DFT results

compound	space group	case	theory	formation energy with Fermi level in mid gap [eV]
Cd2ZnS3	Imm2	Li_{Cd} center, in the growth regime where the defect forms most readily	r2SCAN with HSE06 band edges	0.27